| Formula | Space group | Functional | Band strength A of the most intense infrared absorption [km/mol per formula unit] | Summed intensity of all IR-active modes per unit volume [km/mol per Å³] | IR intensity ratio I_max/ΣI [%] | ω_max(Γ) without LO-TO splitting [cm-1] |
|---|---|---|---|---|---|---|
| MgSn2O5 | Cmcm | r²SCAN | 988 | 51.14 | 19 | 754 |